DFT results

LAK on r²SCAN geometries run on amorphous gallium-zinc oxide (5:1 Ga:Zn), O atom (bonded to 2 Ga and 1 Zn; 2.73 Å from the defect) at an O vacancy holding two H (charge +2; as one H on metal and a hydroxyl; the missing O was bonded to 3 Ga; nearest metals Ga at 1.8 Å, Ga at 1.8 Å, Ga at 2.5 Å, Ga at 3.3 Å and Ga at 3.4 Å) (remark: such values missed their lab check; a learned potential made the glass) finished: ¹⁷O quadrupole coupling C_Q (eQV_zz/h) = 5.32 MHz
r2SCAN run on amorphous indium-zinc oxide (1:2 In:Zn), O atom (neighbours Zn at 1.99 Å (which has 4 O), Zn at 2.09 Å (4 O), In at 2.10 Å (5 O), In at 2.25 Å (6 O); 1.68 Å from the defect) at an O vacancy (charge +2; the missing O was bonded to 2 In and 2 Zn; nearest metals Zn at 1.9 Å, In at 1.9 Å, Zn at 2.0 Å, In at 2.5 Å and Zn at 3.0 Å) (remark: such values missed their lab check; a learned potential made the glass) finished: ¹⁷O quadrupole coupling C_Q (eQV_zz/h) = -2.82 MHz, quadrupolar asymmetry parameter η_Q = 0.17
r2SCAN run on amorphous indium-gallium oxide (2:1 In:Ga), O atom (bonded to 3 In and 1 Ga; to 2 In and 1 Ga without the defect; 3.10 Å from the defect) at an O vacancy holding one H (charge -1; as H on metal; the missing O was bonded to 1 In and 2 Ga; nearest metals In at 1.5 Å, Ga at 2.1 Å, Ga at 2.1 Å, In at 3.2 Å and Ga at 3.4 Å) (remark: such values missed their lab check; a learned potential made the glass; the structure isn't a minimum in HSE06; it may ionize in a larger cell; metals trap two of the electrons, and in HSE06 such forms are almost never as stable as charge +1) finished: ¹⁷O quadrupole coupling C_Q (eQV_zz/h) = 2.94 MHz, quadrupolar asymmetry parameter η_Q = 0.45
LAK on r²SCAN geometries run on amorphous indium gallium zinc oxide with an atomic ratio of In:Ga:Zn = 1:4:1, O atom (bonded to 2 Ga and 2 Zn; 3.78 Å from the defect) at interstitial H (charge +1; as a hydroxyl; nearest metals Ga at 2.3 Å, Zn at 2.4 Å, Zn at 2.4 Å, Ga at 2.7 Å and Ga at 3.0 Å) (remark: such values missed their lab check; a learned potential made the glass) finished: ¹⁷O quadrupole coupling C_Q (eQV_zz/h) = 2.94 MHz
r2SCAN run on amorphous indium gallium zinc oxide with an atomic ratio of In:Ga:Zn = 2:3:1, O atom (bonded to 3 In and 1 Ga; 2.79 Å from the defect) at an O vacancy with one H 3.4 Å away (charge -1; as H on metal; the missing O was bonded to 2 In, 1 Ga and 1 Zn; the metals nearest to the vacant site are In at 1.5 Å, In at 1.8 Å, In at 2.6 Å, In at 2.8 Å and Ga at 3.4 Å) (remark: such values missed their lab check; a learned potential made the glass; metals trap two of the electrons, and in HSE06 such forms are almost never as stable as charge +1) finished: ¹⁷O quadrupole coupling C_Q (eQV_zz/h) = -3.52 MHz, quadrupolar asymmetry parameter η_Q = 0.70
LAK on r²SCAN geometries run on amorphous In-Ga oxide (In:Ga = 1:2), O atom (bonded to 1 In and 2 Ga; 3.18 Å from the defect) at interstitial H (charge -1; as H on metal; nearest metals In at 1.8 Å, Ga at 1.9 Å, Ga at 2.6 Å, In at 2.7 Å and Ga at 3.2 Å) (remark: such values missed their lab check; a learned potential made the glass; usually not the lowest form at this charge) finished: ¹⁷O quadrupole coupling C_Q (eQV_zz/h) = 4.42 MHz